Q: What does DFT (r2SCAN) give for S replacing Si at the coincidence interface between Si-terminated NiSi2(111) and Si-terminated 3C-SiC(111) (Γ = 1/1.13 atoms/nm², 9:13 interface supercell, twisted by 13.9°, SiC lattice strained 2.9% and 2.9%) (remark: not checked against measurements; an idealized interface, with no sites tried inside the SiC; the conductor would break within itself first)?
A: The surface segregation energy of a substitutional solute from bulk NiSi2 onto the NiSi2 fracture surface (< 0 when bound) is -1.61 eV.

Q: What does DFT (r2SCAN) give for Si substituting for Ni at the coincidence interface of Si-terminated NiSi2(111) with Ti-terminated TiN(111) (1 antisite/0.88 nm², 7:12 surface-cell match, twist angle 10.9°, strain in TiN of -2.8% and -2.8%) (remark: not checked against measurements; an idealized interface, with no sites tried inside the TiN; the conductor would break within itself first)?
A: The free-surface segregation energy from a substitutional site in bulk NiSi2 (negative if bound) (antisite atom on the TiN fracture surface) is -1.01 eV.